First-principles data

1. rhombohedral Sr3Bi2Se6 (R-3m, #166), Sn_Bi, 1-in-6 replacement: SCAN+rVV10 cell spin magnetic moment 0.998 μB, maximum spin magnetic moment on a single atom 0.227 μB
2. Zr5Sb3S (P-31m), neutral S vacancy, 54-atom cell, from the pure elements: HSE06 hybrid DFT (remark: doubtful: it includes the strain energy of another functional's geometry) energy of formation 2.32 eV
3. tetragonal PtGaSi(101) slab (P4/nmm, #129), 10.1-Å-thick slab: HSE06 hybrid DFT theoretical band-gap energy 0.00 eV
4. rhombohedral Ca2Rh3P (R-3m, #166), V_Ca^{0}, supercell of 24 atoms: r2SCAN meta-GGA average nearest-neighbor outward relaxation at the defect site -0.029 angstrom, maximum host-atom displacement Δr_max 0.450 angstrom
5. monoclinic PtPd5(100) slab (C2/m, #12), 9.0-Å-thick slab: r²SCAN+SOC (remark: doubtful: it includes the strain energy of another functional's geometry) surface energy 1.56 J m⁻²
6. tetragonal In2GeS(110) slab (I-42d, #122), 8.5-Å-thick slab: HSE06 hybrid DFT theoretical band-gap energy 1.42 eV
7. AlBr4 (P-1), neutral Li interstitial, 30-atom cell: mBEEF (remark: doubtful) theoretical largest energy gap near the Fermi level 1.347 eV
8. orthorhombic ScSi (Pnma, #62): r2SCAN meta-GGA average DOS within approximately ±0.2 eV of the Fermi level 0.464 states/eV per atom
9. rhombohedral SnGe3S2Se2 (R3m, #160), V_Ge^{0} (site 2 of 3), 32 atoms per supercell, pure elements as reference: DFT-LDA (remark: doubtful: it includes the strain energy of another functional's geometry) energy of formation 0.68 eV
10. orthorhombic ScIn2S4 (Imma, #74), Sc_In^{0} (4-fold site), 28 atoms per supercell, pure elements as reference: r²SCAN+SOC energy of formation -2.88 eV
11. tetragonal CaCo4Sn6(001) slab (I-42m, #121), 4.6-Å-thick slab: HSE06 hybrid DFT theoretical band-gap energy 0.00 eV
12. NbN (P-62m), neutral Nb vacancy (3-fold site), 36-atom cell: mBEEF average DOS within approximately ±0.4 eV of the Fermi level 0.222 states/eV per atom
13. MoIr5RhGa (Pmmm): DFT (PBEsol) average DOS within approximately ±0.4 eV of the Fermi level 0.643 states/eV per atom, G_H 174.2 GPa, polycrystalline Young's modulus (Hill) 443.4 GPa, maximum zone-centre vibrational frequency of the computational cell 212.4 cm^-1, mixing energy relative to MoRh6Ga and MoIr6Ga in the P4/mmm structure -6.387 meV per atom, polycrystalline Poisson's ratio ν (Hill average) 0.273
14. B-Nb2O5 (C2/c), Ge substituting for Nb, 1 in 8: HSE06 hybrid DFT substitution energy E_sub 6.56 eV
15. Mg3Ru3Ga2B (P31m), Si substituting for Ga, 1 in 6: BEEF-vdW average DOS within approximately ±0.4 eV of the Fermi level 0.429 states/eV per atom
16. hexagonal Sc3GaO (P63/mmc, #194), V_Ga^{0}, 30 atoms per supercell, pure elements as reference: optB88-vdW (remark: doubtful: it includes the strain energy of another functional's geometry) energy of formation 4.00 eV